DFT results

[LDA (VWN)] B2 RuSc (Pm-3m, #221), (1 1 0) slab, slab thickness = 13.4 Å (remark: doubtful: it includes the strain energy of another functional's geometry): surface energy = 2.18 J/m2
[PET-MAD-S 1.6 (machine-learned potential)] SnGe2SeTe2 (P3m1), (11-20) surface, 4.2 Å film: surface energy = 0.22 J/m2
[DFT (PBEsol)] RbBSe3 (P21/c, #14), (0 1 0) slab, slab thickness = 12.3 Å: surface energy = 0.12 J/m2
[PET-OMat-S (machine-learned potential)] In3P2Sb (I-4m2, #119), (1 0 0) slab, slab thickness = 4.3 Å: surface energy = 0.37 J/m2
[vdW-DF-cx] SnMgAs2 (R3m, #160), (11-20) slab, slab thickness = 6.5 Å (remark: doubtful: it includes the strain energy of another functional's geometry): surface energy = 0.67 J/m2
[DFT-LDA] zinc-blende cuprous chloride, (1 1 0) slab, slab thickness = 7.7 Å (remark: doubtful: it includes the strain energy of another functional's geometry): surface energy = 0.22 J/m2
[DFT (PBEsol)] MoWC (P3m1, #156), (11-20) slab, slab thickness = 7.6 Å: surface energy = 3.52 J/m2
[r2SCAN+rVV10] clinosafflorite (cobalt diarsenide), (0 1 0) slab, slab thickness = 8.7 Å (remark: doubtful: it includes the strain energy of another functional's geometry): surface energy = 1.61 J/m2
[DFT (PBEsol)] CuAu-type BiNa, (1 1 0) slab, slab thickness = 9.6 Å: surface energy = 0.32 J/m2
[Stillinger-Weber (force field)] Zn3Cd2Se2Te3 (R3m, #160), (11-20) slab, slab thickness = 8.7 Å: surface energy = 0.69 J/m2
[DFT (PBEsol)] stishovite (silicon dioxide), (1 0 0) slab, slab thickness = 14.7 Å: surface energy = 1.29 J/m2; vs experimental value: SiO2 (phase not stated): mean surface energy = 0.287 J/m² (surface free energy in vacuo)
[AM05] In5Sb4Bi (Imm2, #44), (1 0 0) slab, slab thickness = 4.7 Å (remark: doubtful: it includes the strain energy of another functional's geometry): surface energy = 0.32 J/m2
[r2SCAN+D3(BJ)] PbSiC2 (R3m, #160), (11-20) slab, slab thickness = 8.5 Å (remark: doubtful: it includes the strain energy of another functional's geometry): surface energy = 1.42 J/m2
[PET-OMat-S (machine-learned potential)] platinum digermanide (Pnnm, #58), (0 0 1) slab, slab thickness = 5.8 Å: surface energy = 0.85 J/m2
[rev-vdW-DF2] LuN (Fm-3m), (001) surface, 11.9 Å film (remark: doubtful: it includes the strain energy of another functional's geometry): surface energy = 1.46 J/m2
[DFT-LDA] half-Heusler NiScSb, (1 1 0) slab, slab thickness = 14.9 Å (remark: doubtful: it includes the strain energy of another functional's geometry): surface energy = 1.82 J/m2